First-principles data

Compound, Case, Method, Remark, Binding energy (positive if bound) relative to 3 free H atoms (charge +2 before and after) [eV]
Si vacancy with added 3 H near the interface of nitrided SiO2 on 4H-SiC(11-20), 2.2 Å on the 4H-SiC side of interface 1, r²SCAN, one site in one model; the defect moves or rebonds away from this site; includes a wider rearrangement of the stack; its depth differs with its charge; not checked against measurements, 8.33